Computed values

- CsGaF₄ in P4/mmm, tetragonal: PBEsol volume per atom 17 Å^3/atom
- Mg₂Sc₂Ni in Fmmm, orthorhombic: r²SCAN volume per atom 20 Å^3/atom